compound; symmetry; method; softest optical mode frequency at q = 0 (negative if unstable) [cm⁻¹]
BaAg2GaGe; I4mm; GGA-PBEsol; 41.52